AlB2-type USi2, (10-10) plane strained biaxially by +3% | MS-B86bl | magnetic moment 0.63 μB per atom
trigonal Zn2BeCd3Se6 (No. 156) | DFT (PBEsol) | electron effective mass 0.08 electron masses
monoclinic ordered In0.625Ga0.375Bi (No. 12) | HSE12 | computed band gap 0.00 eV
Sb6MoO12 (R-3) | MS-B86bl (remark: doubtful) | electron effective mass 1.44 electron masses
cubic Mg2Sc6N (No. 225) | HSE06 hybrid DFT | formation energy -0.48 eV per atom
triclinic C18H18Br2N2O2 (No. 2), P = 2 GPa | r²SCAN+D3(BJ) | lowest optical phonon at the zone centre (negative if imaginary) 53.21 cm⁻¹
monoclinic C2H2N4O12 (No. 14), +2.4% biaxial strain parallel to (010), zero out-of-plane strain | r²SCAN+D3(BJ) | energy relative to the unstrained cell 0.834 meV/atom | mean in-plane stress, positive in tension 0.447 GPa
tetragonal TaW6Ti (No. 123) | HSE06 hybrid DFT | lowest optical phonon at the zone centre (negative if imaginary) 128.5 cm⁻¹